First-principles data

Crystal & Case & Theory & Remark & log10 k$_{fwd}$ (k$_{fwd}$ in s⁻¹, adsorbed reactant) at 250 °C \\
\hline
methylated a-SiO$_{2}$ (SiOCH model) with 2.8 Si-CH$_{3}$ and 1.4 OH per nm² & reaction AlH3(NMe3) → AlH3* + NMe3 (AlH3(NMe3) = trihydrido(trimethylamine)aluminium), in-plane cell area 1.45 nm², pressure of the gas 10 Pa & transition-state theory on rev-vdW-DF2//r2SCAN+rVV10 & this method missed its lab check on sticking probabilities; one patch of a glass that a learned potential made; the saddle may be that of another motion; the slab may have a lower form; with estimated vibrations & 3.9 \\